First-principles data

Within r2SCAN+rVV10, polar orthorhombic (Pca21) ZrO2 with Ca on 3.12% of the cation sites, compensating vacancies on 1.56% of the O sites and uncompensated vacancies on 3.12% of the O sites (stress-free, one quasi-random Zr31CaO61 cell, uniform polarization reversal through the tetragonal structure) is found to have an average volume per cation in the transition-state structure of 33.97 Å³ and a calculated bandgap energy (at the transition state) of 1.40 eV.

Within binary-encounter-Bethe (BEB) theory on G0W0 levels//ωB97X-D3(BJ), gaseous Fe(CO)3(PH3) (name: tricarbonyl(phosphine)iron) (remark: not checked against measurements; a ground state's spin is unsure) is found to have a total ionization cross section at an incident electron energy of 8 eV of 0.116 Å², a total ionization cross section at an incident electron energy of 10 eV of 0.726 Å², a total ionization cross section at an incident electron energy of 12 eV of 1.35 Å², a total ionization cross section at an incident electron energy of 15 eV of 2.44 Å², a total ionization cross section at an incident electron energy of 20 eV of 5.95 Å² and a total ionization cross section at an incident electron energy of 30 eV of 11.5 Å².

Within DD-PBE0 on r2SCAN geometries, interstitial Ir in Si-rich a-SiN:H (13 at.% H) (charge +1, Fermi level at mid-gap, mean over cells' lowest sites) (remark: not checked against measurements; the glass is a bond-switching model; the glass settled further in some cells) is found to have an E$_{sol}$ (ref. free Ir atom) of -5.93 eV.

Within HSE06-D3(BJ)//r2SCAN+rVV10, the reaction O-H* + Ti(OEt)4 → O-Ti(OEt)3* + EtOH (first ligand exchange) on α-Al$_{2}$O$_{3}$(0001) hydroxylated to 15.3 bridging OH/nm² (1.37 nm² cell) (remark: not checked against measurements) is found to have an initial-state adsorption energy ΔE$_{ads}$ (negative if energetically favourable) of -1.72 eV, a reaction energy from separated reactants to separated products of -1.12 eV, a ΔE from infinitely separated reactants to infinitely separated products for the best of the sites tested of -1.42 eV, a ΔE (separated reactants → adsorbed products, before desorption) of -1.91 eV and a ΔE$_{des}$ (gaseous product) of 0.79 eV.